Computed values

| formula | space group | system | functional | remark | result |
|---|---|---|---|---|---|
| Ge | Fd-3m, no. 227 | ordered alloy formed by replacing 1 out of every 16 Ge atoms with Se, F-43m Ge15Se cell, zero net charge, (111)[11-2] shear deformation with all other strains free to relax | HSE06 on r2SCAN geometries | on a coarse k-mesh that may miss the band edges | band gap (from the highest filled to the lowest empty level, so zero if the guest adds carriers, at r2SCAN's highest stress) 0.00 eV |
| ZnO | P63mc | wurtzite structure, in biaxial tension in (11-20), equal strains in the plane, free along its normal | DFT (r2SCAN) | on a k-mesh that may miss the band edges | calculated band gap (at 0% biaxial strain) 1.23 eV; calculated band gap (at 0.8% biaxial strain) 1.19 eV; calculated band gap (at 2% biaxial strain) 1.12 eV; calculated band gap (at 4% biaxial strain) 1.00 eV; calculated band gap (at 6% biaxial strain) 0.85 eV; calculated band gap (at 8% biaxial strain) 0.68 eV |
| LiF | Fm-3m, no. 225 | shear plane (111), shear direction [11-2], remaining stresses zero | HSE06 on r2SCAN geometries | past the first instability in r2SCAN; on a coarse k-mesh that may miss the band edges | band gap (at r2SCAN's highest stress) 9.49 eV |
| SnO | P4/nmm, no. 129 | (001) cleavage, PbO-type (litharge) structure, cleavage plane between layers 2.48 Å apart, Sn outermost on each side | r2SCAN+rVV10 | on a k-mesh that may miss the band edges | calculated band gap (at a rigid opening of 1.4 Å) 0.31 eV; calculated band gap (at a rigid opening of 1.9 Å) 0.34 eV; calculated band gap (at a rigid opening of 2.6 Å) 0.36 eV; calculated band gap (at a rigid opening of 3.6 Å) 0.37 eV |